α-cristobalite SiO2(101) with 4.9 single silanols per nm², band of the O-H stretch of OH bonded to La and Si (one mode per cell) at the reacting site before the step La-O-H* + HfCl4 → La-O-HfCl3* + HCl (earlier: LaCp3 binds at O-H and loses Cp as CpH, then H2O replaces the grafted group's Cp with OH, releasing CpH (twice)), 1.6 nm² cell | PBEsol (remark: such values missed their lab check in r2SCAN+rVV10; other bonds also changed, which the equation doesn't show) | harmonic wavenumber 3643 cm-1